Calculated properties

wurtzite ZnO(10-10) fluorinated to 11.9 F/nm², surface Zn atom (bonded to 2 F and O, and to Cl of the adsorbate; 1.3 Å below the adsorbate-free surface's top heavy atom) beside reacted HCl (split into Cl (on Zn) and H (on O)), at a coverage of 0.75/nm² by r2SCAN ΔSCF on r2SCAN+rVV10 geometries (remark: its lab check passed, but had no case like this; the surface is metastable, as it has a lower form; other products may be lower) → Zn 2p3/2 CLS relative to the substrate component 0.96 eV, initial-state contribution to the Zn 2p3/2 core-level shift relative to the substrate peak 0.36 eV, screening component of the substrate-referenced zinc 2p3/2 binding-energy shift 0.60 eV